DFT results

## one Ca atom on free-standing pristine monolayer InSe, where it lands
r2SCAN+rVV10 results
remark: the spin state depends on the k-mesh
Hirshfeld moment on Ca: 0.00 Bohr magnetons
total magnetization: 0 Bohr magnetons